DFT results

DFT-PBEsol predicts that trigonal Al$_2$NP(11$\bar{2}$0) in P3m1 (t$_{film}$ = 6.9 Å) has a mean nearest-neighbour (NN) spacing of 1.964 Å, a slab thickness between the outermost nuclei of 6.362 Å and a shortest interatomic contact of 1.810 Å.
DFT (r2SCAN) gives the (100) surface of Ti2VMoN2 in Imm2 (6.0 Å film) a mean nearest-neighbour (NN) spacing of 1.974 Å, a slab thickness between the outermost nuclei of 4.425 Å and a shortest interatomic contact of 1.846 Å.
DFT-PBEsol predicts that the (001) surface of HfZrO4 in P21/m (14.3 Å film) (remark: doubtful: the cells may differ in a second way, such as a distortion that only some of them made, so their differences needn't come from the stated change) has a mean nearest-neighbour (NN) spacing of 2.030 Å, a slab thickness between the outermost nuclei of 13.08 Å and a shortest interatomic contact of 1.982 Å.
DFT-PBEsol gives the (10-11) surface of Li2ZrN2 in P-3m1 (10.0 Å film) a mean nearest-neighbour (NN) spacing of 1.984 Å, a slab thickness between the outermost nuclei of 11.59 Å and a shortest interatomic contact of 1.837 Å.